Calculated properties

1. zinc-blende InP (F-43m), vacancy of In, charge -3, atom: P with 3 In at 2.53 Å, 2.2 Å from the defect: PBEsol ΔSCF on r2SCAN geometries (remark: such values missed their lab check, which had only other elements; one k-point can split like atoms by about 0.3 eV) core-level P 2p binding-energy shift (relative to the perfect crystal) -1.12 eV